r2SCAN+rVV10 run on NbOI₂-type NbOBr₂ monolayer, at +1% biaxial strain, uniform polarization reversal at fixed lattice, s is the path length over all atoms (remark: not checked against measurements) finished: energy relative to the start at s = 0.06 Å = 4.9 meV per 8-atom cell, energy relative to the start at s = 0.11 Å = 24.2 meV per 8-atom cell, energy relative to the start at s = 0.17 Å = 39.7 meV per 8-atom cell, energy relative to the start at s = 0.25 Å = 18.1 meV per 8-atom cell, energy relative to the start at s = 0.32 Å = 10.4 meV per 8-atom cell